Simulation summary

non-crystalline InGaZnO4, O atom (bonded to 2 In and 2 Zn; 3.98 Å from the defect) at interstitial H (charge -1; as a hydroxyl; nearest metals Zn at 2.4 Å, Zn at 2.5 Å, Ga at 2.5 Å, Ga at 2.5 Å and In at 2.8 Å) by LAK on r2SCAN geometries (remark: such values missed their lab check; a learned potential made the glass; metals trap two of the electrons, and in HSE06 such forms are almost never as stable as charge +1) => C_Q(¹⁷O) 3.22 MHz